near-interface V_O for SiO$_2$ on the polar c-plane faces of 4H-SiC, 3.1 Å into the a-SiO$_2$ from interface 1, (0001) Si face of 4H-SiC in contact with SiO$_2$ by TASK (remark: one site in one model; the same calculation in HSE06 missed its lab check) → thermodynamic transition level ε(+2/0) relative to the 4H-SiC valence band maximum 0.07 eV